model 2 of the a-SiO$_{2}$/a-InGaZnO$_{4}$ interface with a nearby O vacancy and added N, at a depth of 1.3 Å in amorphous InGaZnO$_{4}$ from interface 2
functional: HSE06 hybrid DFT
remark: one site in one model; a lower structure may be missing; includes a wider rearrangement of the stack; an unsure charge correction; not checked against measurements
detachment energy of nitrogen as a free atom when the Fermi level lies at the valence band edge of amorphous InGaZnO$_{4}$: 7.82 eV
binding energy of N relative to a free N atom (positive if bound), Fermi level at midgap of amorphous InGaZnO$_{4}$: 3.89 eV

V_O–N complex near the a-Al$_{2}$O$_{3}$/a-InGa$_{3}$Zn$_{2}$O$_{8}$ interface, at a depth of 4.9 Å in amorphous InGa$_{3}$Zn$_{2}$O$_{8}$ from interface 1
functional: r2SCAN meta-GGA
remark: one site in one model; a lower structure may be missing; the defect moves or rebonds away from this site; a nearby site is lower; a lower state of another sort isn't counted; includes a wider rearrangement of the stack; its depth differs with its charge; not checked against measurements
detachment energy of nitrogen as a free atom when the Fermi level lies at the valence band edge of amorphous InGa$_{3}$Zn$_{2}$O$_{8}$: 3.34 eV